When a •Si≡O_3 centre near the Si(001)/SiO2 interface (model 2) (z = 2.6 Å into amorphous SiO2, with z = 0 at interface 1) is calculated with HSE06 (remark: one site in one model; its depth differs with its charge; this method missed its lab check; includes rebonding), the mass-weighted atomic displacement on charge capture or emission, ΔQ (+1/0) is 10.2 amu^½ Å.
When a complex of a N monovacancy and substitutional Cd on the Ga site in alpha-gallium nitride (N↑ − N↓ equivalent to 1 μB at q = +1 and 0 μB at q = 0) is calculated with HSE06 (remark: one charge is never the lowest (negative U); such values missed their lab check), the emission bandwidth at 0 K for electron capture by a center of charge +1 is 0.40 eV.
We ran r2SCAN+rVV10 on rescaled rev-vdW-DF2 geometries on Br-doped W(100) (one substitutional dopant, site 4.6 Å below the surface) (remark: the same calculation in rev-vdW-DF2 missed its lab check on pure metals; run without spin, though it may be magnetic) and found that its substitutional formation energy E_f (μ_Br from gaseous HBr minus 1/2 H2, μ_W from bulk solid W) is 5.95 eV.
We ran r2SCAN-D4//ωB97X-D3(BJ) on an intermediate in the gas-phase ligand-exchange reaction IrF6 + SiH(CH3)3 → IrHF5 + SiF(CH3)3 (quartet, whose only reacting bonds are the old Ir-F and the new Si-F) (remark: not checked against measurements; strong spin-orbit coupling is left out) and found that its enthalpy change from the free reactants at 298 K is -27.5 kJ/mol.
We ran DD-PBE0 on HSE06 geometries on substitutional Sb on the Ga site in IGZO (InGaZnO4) (P2/m, No. 10) (Ga and Zn ordered in rows, charge +1, spin 1/2, about Cs symmetry, nucleus: O with 1 Ga at 1.88 Å, 1 Sb at 2.02 Å and 1 Zn at 2.03 Å, 2.02 Å from the atom with the most spin, mean of 2 alike) (remark: this charge is never the stable one) and found that its isotropic hyperfine interaction with the oxygen-17 nucleus is -178 MHz, its b(¹⁷O) in A∥ = a + 2b is -22.3 MHz, its oxygen-17 quadrupole coupling constant (QCC) is 5.36 MHz and its spin-up minus spin-down electron count in the atom's Voronoi cell is 0.149 electrons.
When a shorted capacitor of wurtzite Al0.67Sc0.33N (0001) between Pt(111) electrodes (8 cation planes thick, ordered alloy with zigzag chains of the rarer cation, fcc Pt strained to fit the film, single domain, with 1 N added for each outermost cation at its top interface, polarized toward the top interface, planes counted from the interface that the polarization points away from) is calculated with r2SCAN+rVV10 (remark: not checked against measurements), the out-of-plane component of the cation–anion relative polar displacement for cation layer 1 is 0.43 Å, the out-of-plane component of the cation–anion relative polar displacement for cation layer 2 is 0.51 Å, the out-of-plane component of the cation–anion relative polar displacement for cation layer 3 is 0.50 Å, the out-of-plane component of the cation–anion relative polar displacement for cation layer 4 is 0.50 Å, the out-of-plane component of the cation–anion relative polar displacement for cation layer 5 is 0.50 Å and the out-of-plane component of the cation–anion relative polar displacement for cation layer 6 is 0.49 Å.
We ran transition-state theory on rev-vdW-DF2//r2SCAN+rVV10 on the reaction Si-H* + Si2H6 → Si-SiH3* + SiH4 on (110)-oriented silicon terminated with one hydrogen per topmost surface atom (supercell area 1.25 nm², p_gas = 10 Pa) (remark: this method missed its lab check on sticking probabilities) and found that its Arrhenius activation energy referenced to the adsorbed state at 250 °C is 2.26 eV, its log10 of the rate constant from the adsorbed state in s⁻¹ at 250 °C is -10.5, its log10 of the rate constant of the reverse reaction in s⁻¹ at 250 °C is -12.8 and its log10 of the reaction probability per surface collision at 250 °C is -23.9.
We ran r2SCAN-D4/SMD//B3LYP-D4 on splitting of Si(CH3)2(OH)–CH3 (a cluster mimicking low-k organosilica) at the Si–C bond by HF under aqueous conditions (with 3 extra explicit water molecules and 1 M etchant, via a direct route with no adduct, other than the lowest route identified) (remark: this method missed its lab check) and found that its effective activation Gibbs energy at 25 °C (maximum rise above the lowest preceding minimum, reactants included) is 167.9 kJ/mol.
We ran RPBE on a single molybdenum adatom on Cu(100) whose surface layer is a quarter Pd (remark: not checked against measurements; the added element's arrangement is assumed) and found that its lowest hopping diffusion barrier is 0.465 eV and its exchange diffusion barrier with a surface atom is 0.584 eV.
We ran HSE06 on r2SCAN geometries on an In atom (bonded to 6 O; 3.98 Å from the defect) at interstitial H (charge -1; as a hydroxyl; nearest metals Ga at 2.4 Å, In at 2.6 Å, Zn at 2.7 Å, In at 2.7 Å and In at 2.9 Å) in amorphous phase of In-Ga-Zn-O with 3:1:2 cation stoichiometry (remark: such values missed their lab check, which had only other elements; a learned potential made the glass; metals trap two of the electrons, and in HSE06 such forms are almost never as stable as charge +1; includes a lasting rearrangement of the glass) and found that its C_Q (e²qQ/h) of ¹¹⁵In is -148 MHz.
We ran r²SCAN on Ni solute in Ta4N3 (tantalum nitride) (I4/mmm, No. 139) (ordered structure, rich conditions bounded by elemental reservoirs or zero-cost vacancies, competing compounds excluded) (remark: not checked against measurements; this route is in doubt) and found that its Q_int (equilibrium, Ta-rich, from the most stable site) is 5.46 eV and its Q_int (equilibrium, N-rich, from the most stable site) is 5.74 eV.
We ran rev-vdW-DF2 on H2 on Co(0001) and found that its nearest-neighbour H_ads–Co_surf distance is 1.61 Å and its adsorbate H–H bond length is 0.90 Å.
We ran DD-PBE0 on H_i defect in amorphous In-Ga-Zn oxide, cation ratio In:Ga:Zn = 2:1:3 (N = 162 atoms, sample 6) (remark: a learned potential made the glass; not checked against measurements) and found that its position of the (+1/-1) defect level below the bottom of the conduction band (energetically most favourable site for each charge, hydride centres only at -1) is -0.84 eV and its CTL (+1/-1) depth from the CBM, most stable site at each charge is -0.66 eV.
When the reaction [C6H6N]* + GaMe3 → Me* + [C6H6N]GaMe2 (GaMe3 = trimethylgallium) at a full inhibitor layer of aniline (bound by aniline + OH* → C6H6N* + H2O; 4.5 per nm²), less one molecule per cell, on amorphous Al2O3 surface bearing 7.2 OH groups per nm² (A = 1.11 nm² per cell) is calculated with HSE06-D3(BJ)//r2SCAN+rVV10 (remark: not checked against measurements; an unconfirmed saddle; one patch of a glass that a learned potential made; the slab has a lower form), the TS energy relative to separated reactants is 0.39 eV and the activation energy Ea referenced to the adsorbed state is 1.30 eV.
We ran r2SCAN + SOC + Boltzmann transport with a constant relaxation time on A15 triniobium aluminide (Pm-3n, No. 223) (DFT-r2SCAN optimised crystal structure) (remark: the same calculation in r2SCAN missed its lab check on Hall coefficients for a constant mean free path; the lattice has imaginary phonons at 295 K in one or more functionals) and found that its weak-field ordinary Hall coefficient at 295 K is -1.36 ×10⁻¹⁰ m³/C.
When CH3 on RhAl(110) with mixed Al/Rh termination (in-plane cell area 1.01 nm²) is calculated with r2SCAN+rVV10//rev-vdW-DF2 (remark: not checked against measurements), the average chemisorption or physisorption energy per adsorbate at 1.0 per nm², negative if bound is -1.90 eV, the average chemisorption or physisorption energy per adsorbate at 3.0 per nm², negative if bound is -1.84 eV, the average chemisorption or physisorption energy per adsorbate at 4.9 per nm², negative if bound is -1.82 eV, the average chemisorption or physisorption energy per adsorbate at 5.9 per nm², negative if bound is -1.76 eV, the average chemisorption or physisorption energy per adsorbate at 7.9 per nm², negative if bound is -1.67 eV and the average chemisorption or physisorption energy per adsorbate at 8.9 per nm², negative if bound is -1.61 eV.